DFT results

Within HSE, a complex of a La substitutional on Al and a H interstitial in sapphire (Al2O3) (charge 0, spin 1/2, about C1 symmetry, nucleus: La with 9 O at 2.14 to 2.89 Å and 1 H at 2.82 Å, part of the defect, 2.82 Å from the atom with the most spin) (remark: this charge is never the stable one; the isotropic part lacks core polarization) is found to have a lanthanum-139 principal hyperfine constant closest to zero of -10.1 MHz, a principal ¹³⁹La hyperfine coupling of second-largest magnitude of -10.6 MHz and a largest-magnitude principal value of the ¹³⁹La hyperfine tensor of -12.8 MHz. Within HSE, a Co substitutional on La in hexagonal La2O3 (charge +2, spin 3, about Cs symmetry, nucleus: La with 7 O at 2.32 to 2.77 Å, 3.39 Å from the atom with the most spin) (remark: hardly checked against measurements for such a metal; a lower, rearranged state exists; the isotropic part lacks core polarization) is found to have a lanthanum-139 principal hyperfine constant closest to zero of 4.34 MHz, a principal ¹³⁹La hyperfine coupling of second-largest magnitude of 4.67 MHz and a largest-magnitude principal value of the ¹³⁹La hyperfine tensor of 9.03 MHz.